First-principles data

Compound; Space group; System; Theory; Remark; Result
tetragonal AuPd₆Pt; P4/mmm, tetragonal; -; DFT (PBEsol); -; density of states within about 0.2 eV of the Fermi energy 1.880 states/eV per atom
orthorhombic IrFe₅; Amm2, orthorhombic; -; HSEsol; -; "density of states within about 0.2 eV of the Fermi energy 0.469 states/eV per atom; spin polarization near the Fermi level -39.52 %"
cubic MoTaNb₂; Fm-3m, cubic; keeping the Nb₂WMo lattice; DFT (r2SCAN); -; "density of states within about 0.2 eV of the Fermi energy 1.006 states/eV per atom; mean Fermi speed 6.349 10⁵ m/s"
φ-In₂Ag; -; +1.5% uniaxial deformation along [001], cell otherwise fixed; r²SCAN+SOC; -; density of states within about 0.2 eV of the Fermi energy 0.378 states/eV per atom
monoclinic Co₃Cr₂Mn; C2/m, monoclinic; -; hybrid DFT (HSE06); -; density of states within about 0.2 eV of the Fermi energy 0.562 states/eV per atom
rhombohedral Fe₃Mn; R-3m, rhombohedral; -; DFT-LDA; -; "density of states within about 0.2 eV of the Fermi energy 1.254 states/eV per atom; mean Fermi speed 2.633 10⁵ m/s; spin polarization near the Fermi level 45.57 %; largest single-site spin moment (m_max) 2.027 Bohr magnetons"
SrPb2As2; P-3m1; on the lattice of SrCa2As2; DFT-LDA; -; density of states within about 0.2 eV of the Fermi energy 0.368 states/eV per atom
rhombohedral CoRu₃Sc₂; R-3m, rhombohedral; -; DFT-LDA; -; "density of states within about 0.2 eV of the Fermi energy 0.943 states/eV per atom; arithmetic mean of the Voigt and Reuss shear moduli 64.23 GPa; Hill-averaged Young's modulus 175.2 GPa; second-order elastic constant C11 321.1 GPa; second-order elastic constant C12 200.0 GPa; second-order elastic constant C13 141.4 GPa"
tetragonal AlCo₃Nb₂; P4/mmm, tetragonal; +4.5% (110) biaxial strain; OFR2; -; density of states within about 0.2 eV of the Fermi energy 0.902 states/eV per atom
rhombohedral W₂V₅; R-3m, rhombohedral; -; hybrid DFT (HSE06); -; density of states within about 0.2 eV of the Fermi energy 0.861 states/eV per atom
rock-salt SnSb; Fm-3m; -; hybrid DFT (HSE06); -; "density of states within about 0.2 eV of the Fermi energy 0.352 states/eV per atom; mean Fermi speed 15.73 10⁵ m/s"
B2 CdO; -; at 6 GPa; DFT (r2SCAN); -; "density of states within about 0.2 eV of the Fermi energy 0.239 states/eV per atom; mean Fermi speed 1.508 10⁵ m/s"
orthorhombic GaAlV₆; Amm2, orthorhombic; -; LAK; -; density of states within about 0.2 eV of the Fermi energy 0.602 states/eV per atom
tetragonal AlPt₂Pd₂; I4/mmm, tetragonal; under uniaxial strain of +1% in the [100] direction; DFT (r2SCAN); -; "density of states within about 0.2 eV of the Fermi energy 0.921 states/eV per atom; E(ε) − E(0) 0.638 meV per atom; axial stress under uniaxial loading (tensile positive) 1.246 GPa"
MgPd5Cu2; I4/mmm; -; HISS; -; density of states within about 0.2 eV of the Fermi energy 0.358 states/eV per atom
rhombohedral PtSnNbTe₆; R3, rhombohedral; -1% (0001) biaxial strain; HISS; -; density of states within about 0.2 eV of the Fermi energy 0.356 states/eV per atom
orthorhombic ZnTa₃N; Cmcm, orthorhombic; -; DFT (r2SCAN); -; density of states within about 0.2 eV of the Fermi energy 0.349 states/eV per atom
1T-Nb2CS2; P-3m1; +1.5% shear strain between [1-100] and [0001]; rev-vdW-DF2; -; "density of states within about 0.2 eV of the Fermi energy 0.288 states/eV per atom; E(ε) − E(0) 0.235 meV per atom; σ_shear 0.314 GPa"
TiTaIrNi5; Pmm2; -; hybrid DFT (HSE06); doubtful; density of states within about 0.2 eV of the Fermi energy 0.231 states/eV per atom
tetragonal InZn₂Sc₃; P4/mmm, tetragonal; -; DFT-LDA; -; density of states within about 0.2 eV of the Fermi energy 0.841 states/eV per atom
tetragonal BiZnTi; I4/mmm, tetragonal; -; rSCAN; -; density of states within about 0.2 eV of the Fermi energy 0.576 states/eV per atom
monoclinic SnZrSSe₃; Cm, monoclinic; -; rVV10; -; density of states within about 0.2 eV of the Fermi energy 0.278 states/eV per atom
tetragonal Pd₃CuSr₂P₄; P-4m2, tetragonal; -; DFT (r2SCAN); -; density of states within about 0.2 eV of the Fermi energy 0.352 states/eV per atom
rhombohedral Sn₂Co₃Cr₂; R3m, rhombohedral; -; v2-sregTM; -; "density of states within about 0.2 eV of the Fermi energy 0.896 states/eV per atom; spin polarization near the Fermi level 85.31 %; largest single-site spin moment (m_max) 2.517 Bohr magnetons"
orthorhombic Ir₄CoLa; Cmmm, orthorhombic; at 10 GPa; DFT (PBEsol); -; density of states within about 0.2 eV of the Fermi energy 1.248 states/eV per atom
tetragonal Ga₂PdCo₂IrMn₂; P-4m2, tetragonal; -; DFT (r2SCAN); -; "density of states within about 0.2 eV of the Fermi energy 0.336 states/eV per atom; spin polarization near the Fermi level 20.68 %; largest single-site spin moment (m_max) 3.566 Bohr magnetons"
MgCoIrSn; F-43m; on the lattice of MgRuIrSn; MS-B86bl; -; "density of states within about 0.2 eV of the Fermi energy 0.459 states/eV per atom; mean Fermi speed 5.740 10⁵ m/s; spin polarization near the Fermi level 0.89 %; largest single-site spin moment (m_max) 1.337 Bohr magnetons"
trigonal In₂Ti₆N; P-3m1, trigonal; at 1.5 GPa; hybrid DFT (HSE06); -; density of states within about 0.2 eV of the Fermi energy 0.811 states/eV per atom
orthorhombic AuAgMg₂O₄; Cmmm, orthorhombic; -; DFT (PBEsol); -; density of states within about 0.2 eV of the Fermi energy 0.366 states/eV per atom
trigonal Hf₃SSe₂Te₃; P3m1, trigonal; +1.6% (0001) biaxial strain; rev-vdW-DF2; -; "density of states within about 0.2 eV of the Fermi energy 0.219 states/eV per atom; E(ε) − E(0) 4.029 meV per atom; half-trace of the in-plane stress tensor (compression negative) 1.515 GPa"
hexagonal TiC; P6₃/mmc, hexagonal; at 8 GPa; SCAN; -; "density of states within about 0.2 eV of the Fermi energy 0.234 states/eV per atom; mean Fermi speed 4.519 10⁵ m/s"
WTi2S4Se2; P-6m2; -; r²SCAN+D3(BJ); -; density of states within about 0.2 eV of the Fermi energy 0.389 states/eV per atom